DFT results

Formula	Symmetry	Case	Theory	Result
VNb2TaN4	P3m1	Vac(V)[0] center, 32 atoms per supercell	SOGGA	N(E) within ~0.4 eV of E_F 0.315 states/eV per atom; near-E_F spin polarization 18.53 %; total spin magnetic moment of the cell 1.412 μ_B; maximum site-projected spin moment 0.436 μ_B
(100)-oriented Ag4ScY surface	Cmmm	10.2 Å slab	HSE06	work function φ 3.77 eV
(001)-oriented MnLiF4 surface	P21/c	13.1 Å slab	MACE-MPA-0 (machine-learned potential)	specific surface energy 0.39 J/m^2
(110)-oriented InAu3Sb2 surface	I4/mmm	5.6 Å slab	vdW-DF	work function φ 4.45 eV